Computed values

1. GaRh5Fe2 [Pbam, #55]: r2SCAN nearest neighbours (Rh–Ga) 2.51 Å, nearest neighbours (Fe–Rh) 2.57 Å